Formula	System	Method	Remark	Result
thermal ALD of TiAl on Al-terminated γ-TiAl(110) from Ti(CH3)Cl3, then Al(N(CH3)2)3, then H2	doses: 10 Pa for 2 s then 100 Pa for 10 s then 100 Pa for 10 s, with 5 s purges	a mean-field microkinetic model on rev-vdW-DF2 (worse than guessing on published processes)	this model missed its lab check; growth from the precursor alone may be false; the model has no sink for the precursor's carbon, so any that stays limits growth; saturation is unsure, as dense layers rebuild the surface; self-limited growth, off the film's composition, with solid TiC favoured; the precursor alone deposits more if its residues can form a compound; not yet steady	net Al growth per cycle at 200 °C -0.0067 atoms/nm²; net Ti growth per cycle at 200 °C 0.24 atoms/nm²
thermal ALD of RuAl on Al-terminated RuAl(100) from Ru(EtCp)2, then Al(CH3)3, then H2	doses: 10 Pa for 2 s then 100 Pa for 10 s then 100 Pa for 10 s, with 5 s purges	a mean-field microkinetic model on RPBE//rev-vdW-DF2 (worse than guessing on published processes)	this model missed its lab check; depends on steps whose barriers are unknown; the model has no sink for the precursor's carbon, so any that stays limits growth; no growth of RuAl, with solid C favoured; that may be false, as this functional puts deposition too far uphill; not yet steady	net Al growth per cycle at 200 °C 0.00 atoms/nm²; net Ru growth per cycle at 200 °C 0.00 atoms/nm²